Calculated properties

compound	space group	system	theory	result
KLaNaO5Ta	#129	-	DFT (r2SCAN)	computed energy gap 4.13 eV
Ni6SbZn	#187	(0001) surface	DFT (r2SCAN)	surface energy γ 1.66 J/m²
C4HfTa3	#221	-	DFT (r2SCAN)	r2SCAN full-QHA average linear CTE at 300 K 6.4 ppm/K; r²SCAN fraction of the positive part of CTE(300 K) compensated by modes with γi < 0 0.00 %
Ni5Pt4	I4/mmm	(211) surface	DFT (r2SCAN)	surface energy γ 2.05 J/m²